First-principles data

CuSiO3 (Pmma), Ti substituting for Si, 25% Ti by PBEsol+DMFT (remark: not the ground state) => largest lasting moment of a d shell in the paramagnet 0.856 μB, largest instantaneous moment of a d shell 0.939 μB
Pt5Ni3Si8 (Pm) by HSEsol => density of states within about 0.4 eV of the Fermi level 0.195 states/eV per atom